Computed values

Formula, System, Method, Ge–Ge distance to the leaving group [Å], new-bond length d(Ge–F) [Å], new bond–leaving group bond angle [degrees]
the second intermediate in the aqueous cleavage of the Ge-Ge bond of Ge(GeH3)(OH)2-GeH3 (a cluster model of germanium) by HF2⁻, "4 further explicit waters, etchant at 1 mol/L, associative path; at this point: with the bond broken and a new group on the center", B3LYP-D4/C-PCM, 4.108, 1.793, 148